First-principles data

Calculations on neutral antisite aluminum on the indium sublattice (6-fold site) in In2GaAlO6 [Cm] (vs. pure elements, 30 atoms/cell) with DFT (PBE) yield an energy of formation of -3.31 eV.
With DFT (PBEsol), we obtain for a (001)-oriented wolframite-type scandium niobate surface [P2/c] (d_slab = 5.1 Å) a γ_surf of 1.17 J/m^2.
Calculations on TiGe3N4O2 [P1] with DFT (PBEsol) yield an energy relative to the composition-weighted average of Ti2N2O and Ge2N2O in their Cmc21 forms of 26.63 meV atom⁻¹.
Calculations on Cd3ZnS2Se2 [Cmm2] with DFT (PBEsol) yield a cell volume per atom of 24.8 Å³/atom.
Calculations on a (101)-oriented fct CoPt surface (d_slab = 10.9 Å) with WC (remark: doubtful: it includes the strain energy of another functional's geometry) yield a γ_surf of 2.04 J/m^2.
With MACE-MPA-0 (machine-learned potential), we obtain for TiGe2O6 [C2] a cell volume per atom of 16.3 Å³/atom.
With DFT (PBEsol), we obtain for a neutral vacant niobium site in C11b niobium disilicide [I4/mmm] (27-atom supercell) a mean outward NN displacement Δr around the defect of 0.034 Å and a greatest distance moved by any host atom of 0.087 Å.
With PET-OMat-S (machine-learned potential), we obtain for neutral antisite titanium on the vanadium sublattice in TiVCo2Si2 [Pmn2_1] (vs. pure elements, 24 atoms/cell) an energy of formation of -0.68 eV.
With HSEsol, we obtain for a (11-20)-oriented ScInO3 surface [R3c] (d_slab = 10.8 Å) a calculated energy band gap of 3.41 eV.
Calculations on a (100)-oriented Co2NiSi6 surface [Immm] (d_slab = 3.8 Å) with WC yield an average DOS within approximately ±0.2 eV of the Fermi level of 0.530 states/eV per atom.
Calculations on a (110)-oriented Li2PdAl surface [F-43m] (d_slab = 4.3 Å) with DFT (PBEsol) yield a workfunction of 3.53 eV.
Calculations on CdHg3I8 [Pmm2] with DFT (LDA) yield a directionally averaged hole effective mass (harmonic mean) of 0.442 mₑ.
Calculations on a (001)-oriented Mg2ZnO3 surface [C2/m] (d_slab = 17.0 Å) with vdW-DF-C09 yield a CBM depth below vacuum of 3.33 eV.
With DFT (PBEsol), we obtain for Ti3CrN4 [C2/m] a shortest nearest-neighbor distance of 2.027 Å.
Calculations on a neutral Cl vacancy in alpha-CsCl [Pm-3m] (32-atom cell) with DFT (PBEsol) yield a mean outward NN displacement Δr around the defect of 0.021 Å and a greatest distance moved by any host atom of 0.021 Å.
With vdW-DF-C09, we obtain for a zinc-for-magnesium substitution in Mg2VBr6 [P-31m] (1 in every 6 substituted) a cell spin magnetic moment of 9 Bohr magnetons and a maximum spin magnetic moment on a single atom of 2.826 Bohr magnetons.
With DFT (PBE), we obtain for NbWTe4 [P-6m2] an average DOS within approximately ±0.4 eV of the Fermi level of 0.459 states/eV per atom.
With HSE06@PBE, we obtain for a sheet of WMoO6 [Pm] (1 layer) a calculated energy band gap of 2.75 eV.
Calculations on In5GaSb6 [Pm] with DFT (PBEsol) yield a compression modulus of 44 GPa.
Calculations on a (100)-oriented Sr2HfRuO6 surface [I4/m] (d_slab = 5.7 Å) with DFT (PBE) yield a VBM depth below vacuum of 4.05 eV.
Calculations on Nb3V [Pmma] with DFT (PBEsol) yield a compression modulus of 183 GPa.
With MACE-MPA-0 (machine-learned potential), we obtain for a lead-for-gallium substitution (site 2 of 3) in Ga3Al2Sb5 [Cm] (1 in every 9 substituted) a substitutional energy of 0.78 eV.
With PBE+U, we obtain for TiVP4O14 [P1] (remark: doubtful: it includes the strain energy of another functional's geometry) an energy relative to the composition-weighted average of VP2O7 and TiP2O7 in their P21 forms of 0.575 meV atom⁻¹.
With DFT (PBE), we obtain for rock-salt scandium monoselenide an average DOS within approximately ±0.2 eV of the Fermi level of 0.592 states/eV per atom and a Fermi-surface average of v_F of 6.667 10⁵ m/s.